Simulation summary

SCAN gives Au3SbSe4 (space group P-43m) a cell volume per atom of 22.5 A^3/atom.